According to rev-vdW-DF2, CH₂NH adsorbed on Si-terminated PtSi(011) (axes b < a < c) (remark: this method missed its lab check) has a ΔE_ads (negative for stable adsorption) of -2.01 eV and a formation energy referenced to gas-phase CH₄, NH₃ and H₂ of 0.39 eV.
At the rev-vdW-DF2 level, RuCp2 adsorbed on θ-TaN(0001), with a full layer of NH in the places of the next N (non-dissociative adsorption, θ = 1.12 nm⁻²) (remark: not checked against measurements; an idealized termination) shows a binding energy to the surface (negative if bound) of -0.51 eV.
According to rev-vdW-DF2//r²SCAN+rVV10, TaCl5 adsorbed on hydroxylated hexagonal La2O3(0001), with 10.0 OH per nm² (coverage 0.83 per nm², intact) (remark: not checked against measurements; one of several forms of this termination; the surface is metastable, as it has a lower form; a bond of the surface opens) has a binding energy to the surface (negative if bound) of -3.66 eV.
According to r²SCAN+rVV10 in VASP, H2O2 adsorbed on fluorinated wurtzite ZnO(10-10), with 11.9 F per nm² (coverage 0.75 per nm², intact) (remark: not checked against measurements; the surface is metastable, as it has a lower form) has a binding energy to the surface (negative if bound) of -1.19 eV.
According to r²SCAN+rVV10, trimethyl(pyrrolidino)silane adsorbed on Si(100)-(2×1), with one H on each dimer atom (coverage 0.85 per nm², intact) (remark: not checked against measurements) has a binding energy to the surface (negative if bound) of -0.50 eV.
According to r²SCAN+rVV10, SiCl4 adsorbed on hydroxylated monoclinic HfO2(-111), with 2.3 terminal OH and 2.3 bridging OH per nm² (coverage 0.76 per nm², intact) (remark: not checked against measurements; at best metastable, as a reacted form is lower in r2SCAN+rVV10) has a binding energy to the surface (negative if bound) of -1.32 eV.
According to RPBE-D3//r²SCAN+rVV10, Si2Cl6 adsorbed on bare bixbyite Y2O3(111) (coverage 0.52 per nm², intact) (remark: not checked against measurements; at best metastable, as a reacted form is lower in r2SCAN+rVV10) has a binding energy to the surface (negative if bound) of -1.81 eV.
According to optB88-vdW//rev-vdW-DF2, Al(CH3)I2 adsorbed on Mo(110) (remark: the same calculation in rev-vdW-DF2 missed its lab check; a bond is so stretched that an adsorbate may be little more than its pieces; a pose with a barely broken bond is lower; some starts fell apart, so it may be short-lived) has a ΔE_ads (negative for stable adsorption) of -4.02 eV and a formation energy w.r.t. Al(s) + CH₄(g) + HI(g) + H₂(g) of -5.53 eV.
At the rev-vdW-DF2//r²SCAN+rVV10 level, Hf(NMe2)4 adsorbed on β-Si3N4(0001) with 6.0 F and 6.0 NH per nm² (non-dissociative adsorption, θ = 0.67 nm⁻²) (remark: not checked against measurements) shows a binding energy to the surface (negative if bound) of -0.55 eV.
According to optB88-vdW//rev-vdW-DF2, Al(Me-amd)(C2H5)2 adsorbed on Al-terminated RuAl(100) (Me-amd: N,N'-dimethylacetamidinate) (remark: the same calculation in rev-vdW-DF2 missed its lab check) has a ΔE_ads (negative for stable adsorption) of -1.96 eV and a formation energy w.r.t. Al(s) + CH₄(g) + NH₃(g) + H₂(g) of 3.86 eV.
According to rev-vdW-DF2//r²SCAN+rVV10, SiCl₄ adsorbed on the hydroxylated (11̄02) surface of α-Al₂O₃ carrying 4.1 terminal and 4.1 bridging OH per nm² (non-dissociative adsorption, θ = 0.82 nm⁻²) (remark: not checked against measurements; at best metastable, as a reacted form is lower in r2SCAN+rVV10) has a binding energy to the surface (negative if bound) of -0.98 eV.
At the rev-vdW-DF2 level, SiBr₂/C49-TiSi₂(021) (Si-terminated, a < c < b) (remark: this method missed its lab check; some starts fell apart, so it may be short-lived) shows a ΔE_ads (negative for stable adsorption) of -2.17 eV and a formation energy referenced to gas-phase HBr, SiH₄ and H₂ of -2.39 eV.
According to r²SCAN+rVV10//rev-vdW-DF2, the SiCl₃OH adsorbate on the Si termination of hexagonal MoSi₂(101̄1) (remark: the same calculation in rev-vdW-DF2 missed its lab check) has a ΔE_ads (negative for stable adsorption) of -0.57 eV and an E_f (vs. H₂O(g), SiH₄(g), HCl(g), H₂(g)) of -4.05 eV.
At the r²SCAN+rVV10//rev-vdW-DF2 level, SiHF3 adsorbed on Ni/Si-terminated NiSi(010) (axes b < a < c) (remark: the same calculation in rev-vdW-DF2 missed its lab check; some starts fell apart, so it may be short-lived) shows a ΔE_ads (negative for stable adsorption) of -0.59 eV and a formation energy referenced to gas-phase HF, SiH₄ and H₂ of -4.75 eV.
At the optB88-vdW//rev-vdW-DF2 level, c-C5H6/CoSi(100) (Co/Si-terminated) (remark: the same calculation in rev-vdW-DF2 missed its lab check) shows a ΔE_ads (negative for stable adsorption) of -1.49 eV and an energy of formation from CH₄(g) and H₂(g) of 4.49 eV.
At the ωB97M-V//r²SCAN+rVV10 level, SiH₃(NiPr₂) on α-cristobalite SiO₂(101) with 4.9 Si-CH₃/nm² (non-dissociative adsorption, θ = 0.61 nm⁻²) (remark: not checked against measurements) shows a binding energy to the surface (negative if bound) of -0.50 eV.